Calculated properties

monoclinic Ni17Si [C2/m, #12], middle one of the dopant pairs; r²SCAN (remark: doubtful: it includes the strain energy of another functional's geometry); defect pairing energy (negative when pairing is favourable): -0.023 eV
cubic CmPd3(111) surface [Pm-3m, #221], 7.1 Å thick; DFT-LDA (remark: not the ground state; doubtful: it includes the strain energy of another functional's geometry); surface energy: 1.7 J m⁻²